BrCl3F4Rb2Sc2 (I4mm, No. 107) by r2SCAN+D3(BJ) → direction-averaged optical dielectric constant 2.631, directionally averaged long-wavelength refractive index 1.622, signed birefringence (n_ε − n_ω) 0.140
Au2RhSc (P4/mmm, No. 123) by HSE → bulk modulus B_0 162 GPa
CsH2I (Pmmn, No. 59), +2.4% biaxial (001) strain at constant perpendicular cell length by GGA-PBEsol → lowest ω_opt(Γ) (< 0 if imaginary) -119.5 cm-1, direction-averaged optical dielectric constant 2.852, directionally averaged long-wavelength refractive index 1.689
BiLi3O9Ta2 (P-3m1, No. 164) by GGA-PBEsol → lowest ω_opt(Γ) (< 0 if imaginary) -193.1 cm-1, direction-averaged optical dielectric constant 5.032, directionally averaged long-wavelength refractive index 2.243, signed birefringence (n_ε − n_ω) 0.045